| Formula | Space group | Functional | Cell volume per atom [Å³/atom] |
|---|---|---|---|
| Al2Si2O7 | C2/c | r²SCAN+rVV10 | 10 |